Calculated properties

- Si vacancy near the interface of a SiO2 layer on 4H-SiC(1-100), in 4H-SiC, d = 3.7 Å from interface 1, site CN = 4 (C): HSE06 hybrid DFT (remark: one site in one model) net spin magnetic moment in charge state -1 3 μB, d_min(C–C) across the vacancy, q = -1 3.34 angstrom, largest Hirshfeld atomic magnetic moment, on C, in charge state -1 0.51 μB